At the PW91 level, Mo₂WNbSe₈ (P3m1) (at 6 GPa) (remark: doubtful) shows a density of states N(E) averaged over approximately E_F ± 0.4 eV of 0.214 states/eV per atom.
At the vdW-DF2 level, Ir₃TiO₈ (P2/m) shows a density of states N(E) averaged over approximately E_F ± 0.4 eV of 0.455 states/eV per atom.
At the DFT (PBEsol) level, MoReO₆ (P4/mbm) shows a density of states N(E) averaged over approximately E_F ± 0.4 eV of 0.159 states/eV per atom.
At the PBE+D3(BJ) level, Mo₃NbS₈ (Imm2) (+0.8% biaxial strain in the (010) plane) (remark: doubtful) shows a density of states N(E) averaged over approximately E_F ± 0.4 eV of 0.238 states/eV per atom.
At the r2SCAN meta-GGA level, SnHf₃C₂ (P3̄m1) shows a density of states N(E) averaged over approximately E_F ± 0.4 eV of 0.651 states/eV per atom.
According to RPBE, C14 Fe₂Hf has a density of states N(E) averaged over approximately E_F ± 0.4 eV of 0.736 states/eV per atom, a spin polarisation near the Fermi level of -6.02 % and a maximum spin magnetic moment on a single atom of 1.951 Bohr magnetons.
At the DFT (PBEsol) level, Pb₂Si₆C₇Ge (P3m1) shows a density of states N(E) averaged over approximately E_F ± 0.4 eV of 0.132 states/eV per atom.
At the DFT (PBE) level, NbTa₂P₃ (P6̄2c) shows a density of states N(E) averaged over approximately E_F ± 0.4 eV of 0.373 states/eV per atom.
At the DFT (PBEsol) level, CuCdSSe (R3m) (on the lattice of CdMnSSe) shows a density of states N(E) averaged over approximately E_F ± 0.4 eV of 0.590 states/eV per atom.
According to DFT-LDA, Cu3As (I-43d) has a density of states N(E) averaged over approximately E_F ± 0.4 eV of 0.247 states/eV per atom.
At the r2SCAN meta-GGA level, NbHf₃O₈ (P4/mmm) (remark: doubtful) shows a density of states N(E) averaged over approximately E_F ± 0.4 eV of 0.304 states/eV per atom.
At the DFT (PBE) level, MoW₂N₃ (P3m1) shows a density of states N(E) averaged over approximately E_F ± 0.4 eV of 0.695 states/eV per atom.